Q: What does r2SCAN+rVV10 give for polar orthorhombic (Pca21) HfO2 with La on 6.25% of the cation sites and compensating vacancies on 1.56% of the O sites ((111) film at +3% biaxial strain, one quasi-random Hf30La2O63 cell)?
A: The average dynamical charge of La, Born (transverse) is 4.25 e, the average dynamical charge of Hf, Born (transverse) is 5.18 e and the average dynamical charge of O, Born (transverse) is -2.60 e.

Q: What does r2SCAN+rVV10 give for polar orthorhombic (Pca21) HfO2 with La on 3.12% of the cation sites and P on 3.12% of the cation sites (stress-free, one quasi-random Hf30LaPO64 cell)?
A: The average dynamical charge of La, Born (transverse) is 4.31 e, the average dynamical charge of Hf, Born (transverse) is 5.20 e, the average dynamical charge of P, Born (transverse) is 4.11 e and the average dynamical charge of O, Born (transverse) is -2.57 e.